Computed values

1. hexagonal Nb₃Te₄(0001) (P6₃/m, No. 176), d_slab = 9.1 Å: DFT-PBE work function 4.44 eV
2. Heusler MnNi₂Al(110), d_slab = 6.1 Å: DFT (LDA) work function 4.78 eV
3. orthorhombic La₃Pb₇(100) (Cmmm, No. 65), d_slab = 7.1 Å: DFT-PBE work function 3.63 eV
4. D022 vanadium trialuminide(100), d_slab = 7.5 Å: DFT-r2SCAN (remark: doubtful) work function 4.56 eV
5. monoclinic Ta₃Ge₅Si(001) (C2, No. 5), d_slab = 20.3 Å: DFT-PBE work function 4.43 eV
6. hexagonal Co₃Si(0001) (P6₃/mmc, No. 194), d_slab = 3.9 Å: r2SCAN+rVV10 work function 4.97 eV
7. C₂AsPTe, freestanding sheet: DFT-PBE work function 4.76 eV
8. hexagonal Co₃Si₂(112̄0) (P6̄m2, No. 187), d_slab = 3.8 Å: DFT-PBEsol work function 4.94 eV